Calculated properties

Within MACE-MPA-0 (machine-learned potential), Ta8Se3S [I4mm] (remark: doubtful: it includes the strain energy of another functional's geometry) is found to have a formation energy of -0.48 eV per atom. Within r2SCAN, Ta3Nb2VN3 [Cm] is found to have a formation energy of -1.04 eV per atom. In6GaP3As4 [R3m] was studied in vdW-DF3-opt2, where its formation energy equals -0.20 eV per atom. BaSrTiSnO6 [F-43m] was studied in r2SCAN, where its formation energy equals -2.98 eV per atom. A sheet of Zr3TaSe8 [C2/m] (1 layer) was studied in HSE06+D3(BJ) (remark: doubtful: it includes the strain energy of another functional's geometry), where its formation energy equals -1.18 eV per atom. A nanosheet of HfZrS3Se [C2/m] (1 monolayer) was studied in MACE-MPA-0+D3(BJ) (machine-learned potential), where its formation energy equals -1.49 eV per atom. Within LDA, TiSTe [R-3m] (remark: doubtful: it includes the strain energy of another functional's geometry) is found to have a formation energy of -1.09 eV per atom. Within PBEsol, Ti6W3CoNi2 [Cmmm] is found to have a formation energy of -0.21 eV per atom.